Calculated properties

Ni3 Si2 in Cmcm, nitrogen interstitial defect | DFT-PBEsol | N binding energy (one added atom) -1.38 eV | ΔV on adding one N atom 6.2 Å^3 | Δμ_tot of the cell upon incorporation of a single N atom 0.00 Bohr magnetons
(10-1)-oriented Cd2 Ge2 P3 Sb1 surface in C2 | r2SCAN+rVV10 | surface formation energy 0.78 J m⁻²
Ba2 In1 O4 in I4/mmm | DFT (r2SCAN) | maximum on-site magnetic moment 0.28 Bohr magnetons | saturation magnetisation μ_0M_s 0.10 T | magnitude of the spin polarisation of the Fermi-level density of states 100 % | magnetic energy difference ΔE = E_other − EFM (lowest-energy other order) 5 meV per magnetic atom
In2GeS4 in C2/m | HSE06 with spin-orbit coupling where it matters, averaged at 300 K, over all directions | average hole effective mass (HSE06) 0.43 mₑ
(11-1)-oriented Ca2 Cu2 Mg1 surface in C2/c | DFT (r2SCAN) | electron work function 2.99 eV
La3 Ni2 Zn1 in P2_1/c | DFT (r2SCAN) | density 7.19 g/cc | energy relative to the most stable decomposition products 22 meV/atom | E_coh per atom 4.02 eV/atom | D(EF) 0.75 per eV per atom
O7 Sr3 Zr2 in I4/mmm | hybrid DFT (HSE06) | calculated band gap 4.75 eV
Na4MnO4 in P-1 | r2SCAN+U | mean atomic volume 13.3 Å³/atom
Na1 Pd6 Sn4 in P-6m2 | DFT (r2SCAN) | E_f -0.49 eV/atom
Mg7Au2In in I4/mmm | DFT (r2SCAN) | density 5.19 g/cc | energy relative to the most stable decomposition products 26 meV/atom | E_coh per atom 2.47 eV/atom | D(EF) 0.33 per eV per atom
La3AlC3 in Pmma | r2SCAN+rVV10 | E_f -0.37 eV/atom
Al1 Gd7 Ni8 O16 in P-1 | DFT (r2SCAN) | E_f -2.30 eV/atom
Ba8AgTa7O16N8 in P4mm | DFT (r2SCAN) | net magnetic moment μ 0.10 μB per atom
(110)-oriented Ba2 O6 Pa1 Sc1 surface in Fm-3m | DFT (r2SCAN) | surface formation energy 1.16 J m⁻²
(111)-oriented double perovskite Sr2CaMoO6 surface | DFT (r2SCAN) | ionization energy 5.45 eV
B1 C4 Hf20 N15 in R3m, no spin | DFT (r2SCAN) | density 13.40 g/cc | E_coh per atom 7.60 eV/atom | D(EF) 0.263 per eV per atom